PdPtTeSeS2, sheet
functional: r2SCAN
remark: doubtful: it includes the strain energy of another functional's geometry
mixing enthalpy ΔH_mix with respect to PdPtSe2S2 and PdPtTe2S2 in the same 2D structure: -5.545 meV per atom